Computed values

ωB97M-V/SMD//B3LYP-D4 gives the first transition state in the aqueous cleavage of the Si-F bond of Si(OSiH3)(OH)2-F (a cluster model of fluorinated SiO2) by water (helped by HF) (3 further explicit waters, etchant at 1 mol/L, associative path; at this point: Si-O forms and H transfer) a Si-F Wiberg bond order (bond to the leaving group) of 0.51, an intrinsic atomic orbital charge on the central Si of 1.92 e, an intrinsic atomic orbital charge on the leaving F of -0.63 e and a Si-O Wiberg bond order (forming bond) of 0.38.
ωB97M-V/SMD//B3LYP-D4 gives the second transition state in the aqueous cleavage of the Si-F bond of SiH2(SiH3)-F (a cluster model of silicon after a halogen's etch) by acid hydrolysis with H3O⁺ (3 further explicit waters, etchant at 1 mol/L, associative path; at this point: Si-F breaks and H transfer) a Si-F Wiberg bond order (bond to the leaving group) of 0.23, an intrinsic atomic orbital charge on the central Si of 0.82 e and an intrinsic atomic orbital charge on the leaving F of -0.55 e.
ωB97M-V/SMD//B3LYP-D4 gives aqueous Si(OH)2F-F (before any attack on the bond shown by the dash) a Si-F Wiberg bond order (bond to the leaving group) of 0.64, an intrinsic atomic orbital charge on the central Si of 2.09 e, an intrinsic atomic orbital charge on the leaving F of -0.58 e, a HOMO energy of -12.436 eV and a LUMO energy (may be a diffuse state) of 0.574 eV.
ωB97M-V/SMD//B3LYP-D4 predicts that the second transition state in the aqueous cleavage of the Si-F bond of Si(SiH3)3-F (a cluster model of silicon after a halogen's etch) by water (helped by F⁻) (3 further explicit waters, etchant at 1 mol/L, associative path; at this point: Si-F breaks) has a Si-F Wiberg bond order (bond to the leaving group) of 0.19, an intrinsic atomic orbital charge on the central Si of 0.63 e and an intrinsic atomic orbital charge on the leaving F of -0.69 e.
ωB97M-V/SMD//B3LYP-D4 predicts that the first transition state in the aqueous cleavage of the Si-F bond of Si(OH)3-F by water (helped by HF) (3 further explicit waters, etchant at 1 mol/L, associative path; at this point: Si-O forms and 3 H transfers) has a Si-F Wiberg bond order (bond to the leaving group) of 0.53, an intrinsic atomic orbital charge on the central Si of 1.94 e, an intrinsic atomic orbital charge on the leaving F of -0.64 e and a Si-O Wiberg bond order (forming bond) of 0.37.
ωB97M-V/SMD//B3LYP-D4 gives the second transition state in the aqueous cleavage of the Si-F bond of SiH(SiH3)2-F (a cluster model of silicon after a halogen's etch) by acid hydrolysis with H3O⁺ (3 further explicit waters, etchant at 1 mol/L, associative path; at this point: Si-F breaks and 2 H transfers) a Si-F Wiberg bond order (bond to the leaving group) of 0.16, an intrinsic atomic orbital charge on the central Si of 0.59 e and an intrinsic atomic orbital charge on the leaving F of -0.56 e.
ωB97M-V/SMD//B3LYP-D4 gives the second transition state in the aqueous cleavage of the Si-F bond of Si(OSiH3)2(OH)-F (a cluster model of fluorinated SiO2) by water (helped by HF) (3 further explicit waters, etchant at 1 mol/L, associative path; at this point: H transfer) a Si-F Wiberg bond order (bond to the leaving group) of 0.48, an intrinsic atomic orbital charge on the central Si of 1.92 e and an intrinsic atomic orbital charge on the leaving F of -0.62 e.
ωB97M-V/SMD//B3LYP-D4 predicts that the second transition state in the aqueous cleavage of the Si-F bond of Si(OSiH3)(OH)2-F (a cluster model of fluorinated SiO2) by water (3 further explicit waters, in pure water, associative path; at this point: H transfer) has a Si-F Wiberg bond order (bond to the leaving group) of 0.50, an intrinsic atomic orbital charge on the central Si of 1.92 e and an intrinsic atomic orbital charge on the leaving F of -0.65 e.
ωB97M-V/SMD//B3LYP-D4 predicts that the first intermediate in the aqueous cleavage of the Si-F bond of Si(OH)2F-F by acid hydrolysis with H3O⁺ (3 further explicit waters, etchant at 1 mol/L, associative path; at this point: adduct) has a Si-F Wiberg bond order (bond to the leaving group) of 0.60, an intrinsic atomic orbital charge on the central Si of 2.00 e and an intrinsic atomic orbital charge on the leaving F of -0.60 e.
ωB97M-V/SMD//B3LYP-D4 predicts that the first intermediate in the aqueous cleavage of the Si-F bond of Si(OH)3-F by water (helped by NH4⁺) (3 further explicit waters, etchant at 1 mol/L, associative path; at this point: adduct) has a Si-F Wiberg bond order (bond to the leaving group) of 0.52, an intrinsic atomic orbital charge on the central Si of 1.93 e and an intrinsic atomic orbital charge on the leaving F of -0.64 e.
ωB97M-V/SMD//B3LYP-D4 gives the second transition state in the aqueous cleavage of the Si-F bond of Si(SiH3)3-F (a cluster model of silicon after a halogen's etch) by H3PO4 (3 further explicit waters, etchant at 1 mol/L, associative path; at this point: Si-F breaks and H transfer) a Si-F Wiberg bond order (bond to the leaving group) of 0.18, an intrinsic atomic orbital charge on the central Si of 0.46 e and an intrinsic atomic orbital charge on the leaving F of -0.63 e.
ωB97M-V/SMD//B3LYP-D4 predicts that the first transition state in the aqueous cleavage of the Si-F bond of Si(OH)3-F by water (3 further explicit waters, in pure water, associative path; at this point: Si-O forms and 2 H transfers) has a Si-F Wiberg bond order (bond to the leaving group) of 0.48, an intrinsic atomic orbital charge on the central Si of 1.92 e, an intrinsic atomic orbital charge on the leaving F of -0.67 e and a Si-O Wiberg bond order (forming bond) of 0.53.
ωB97M-V/SMD//B3LYP-D4 gives the second transition state in the aqueous cleavage of the Si-F bond of SiH2(SiH3)-F (a cluster model of silicon after a halogen's etch) by OH⁻ (3 further explicit waters, etchant at 1 mol/L, associative path; at this point: Si-F breaks) a Si-F Wiberg bond order (bond to the leaving group) of 0.20, an intrinsic atomic orbital charge on the central Si of 0.89 e and an intrinsic atomic orbital charge on the leaving F of -0.67 e.
ωB97M-V/SMD//B3LYP-D4 gives the intermediate in the aqueous cleavage of the Si-F bond of Si(OSiH3)3-F (a cluster model of fluorinated SiO2) by OH⁻ (3 further explicit waters, etchant at 1 mol/L, associative path; at this point: adduct) a Si-F Wiberg bond order (bond to the leaving group) of 0.47, an intrinsic atomic orbital charge on the central Si of 1.90 e and an intrinsic atomic orbital charge on the leaving F of -0.65 e.
ωB97M-V/SMD//B3LYP-D4 predicts that the second transition state in the aqueous cleavage of the Si-F bond of Si(OSiH3)3-F (a cluster model of fluorinated SiO2) by water (helped by NH3) (3 further explicit waters, etchant at 1 mol/L, associative path; at this point: H transfer) has a Si-F Wiberg bond order (bond to the leaving group) of 0.46, an intrinsic atomic orbital charge on the central Si of 1.90 e and an intrinsic atomic orbital charge on the leaving F of -0.62 e.
ωB97M-V/SMD//B3LYP-D4 gives the third transition state in the aqueous cleavage of the Si-F bond of Si(OH)2F-F by water (3 further explicit waters, in pure water, associative path; at this point: Si-F breaks and 2 H transfers) a Si-F Wiberg bond order (bond to the leaving group) of 0.18, an intrinsic atomic orbital charge on the central Si of 1.98 e and an intrinsic atomic orbital charge on the leaving F of -0.64 e.
ωB97M-V/SMD//B3LYP-D4 predicts that the second transition state in the aqueous cleavage of the Si-F bond of Si(SiH3)3-F (a cluster model of silicon after a halogen's etch) by OH⁻ (6 further explicit waters, etchant at 1 mol/L, associative path; at this point: Si-F breaks) has a Si-F Wiberg bond order (bond to the leaving group) of 0.18, an intrinsic atomic orbital charge on the central Si of 0.64 e and an intrinsic atomic orbital charge on the leaving F of -0.66 e.
ωB97M-V/SMD//B3LYP-D4 gives the intermediate in the aqueous cleavage of the Si-F bond of Si(SiH3)3-F (a cluster model of silicon after a halogen's etch) by OH⁻ (no further explicit waters, etchant at 1 mol/L, associative path; at this point: adduct) a Si-F Wiberg bond order (bond to the leaving group) of 0.38, an intrinsic atomic orbital charge on the central Si of 0.83 e, an intrinsic atomic orbital charge on the leaving F of -0.69 e and a Si-O Wiberg bond order (new bond) of 0.67.
ωB97M-V/SMD//B3LYP-D4 gives the intermediate in the aqueous cleavage of the Si-F bond of SiH3-F by OH⁻ (3 further explicit waters, etchant at 1 mol/L, associative path; at this point: adduct) a Si-F Wiberg bond order (bond to the leaving group) of 0.41, an intrinsic atomic orbital charge on the central Si of 1.07 e, an intrinsic atomic orbital charge on the leaving F of -0.71 e and a Si-O Wiberg bond order (new bond) of 0.47.
ωB97M-V/SMD//B3LYP-D4 predicts that the third transition state in the aqueous cleavage of the Si-F bond of Si(OH)F2-F by acid hydrolysis with H3O⁺ (3 further explicit waters, etchant at 1 mol/L, associative path; at this point: Si-F breaks and H transfer) has a Si-F Wiberg bond order (bond to the leaving group) of 0.19, an intrinsic atomic orbital charge on the central Si of 2.04 e and an intrinsic atomic orbital charge on the leaving F of -0.59 e.